{"compound": "Ti2ZrMoC4", "space_group": "C2/m", "method": "GGA-PBEsol", "V/N [Å3/atom]": 10.6}
{"compound": "TiW2Mn", "space_group": "P4/nmm", "method": "r²SCAN", "ΔHf [eV/atom]": -0.02}
{"compound": "Hf4V5", "space_group": "I4/mmm", "method": "GGA-PBEsol", "theoretical band-gap energy [eV]": 0.00}
{"compound": "Ca2VInAl2S8", "space_group": "P-42m", "method": "GGA-PBEsol", "ΔHf [eV/atom]": -1.22}